First-principles data

Q: What does r²SCAN give for Pd₃Ag₂Al (space group No. 65)?
A: The Im ε_inter at ħω = 0.5 eV is 60, the Im ε_inter at ħω = 0.75 eV is 32, the Im ε_inter at ħω = 1 eV is 23, the Im ε_inter at ħω = 1.25 eV is 21, the Im ε_inter at ħω = 1.5 eV is 18 and the Im ε_inter at ħω = 2 eV is 12.